First-principles data

Q: What does ωB97X-D3(BJ) give for gaseous RuH(CO)⁺ (triplet, cation of: carbonylhydridoruthenium)?
A: The Hirshfeld charge q(Ru) is 0.82 e, the Hirshfeld charge q(H) is 0.02 e, the Hirshfeld charge on the CO ligand is 0.15 e, the Ru Hirshfeld spin population is 1.98, the H Hirshfeld spin population is 0.01 and the Hirshfeld ρs(CO ligand) is 0.01.

Task: estimate the ωB97X-D3(BJ) result for gaseous Ru(OAc)2 (name: bis(acetato)ruthenium).
Answer: Hirshfeld charge q(Ru) 0.52 e, Hirshfeld charge on each acetato ligand -0.26 e, Ru Hirshfeld spin population 1.89 and Hirshfeld spin population on each acetato ligand 0.06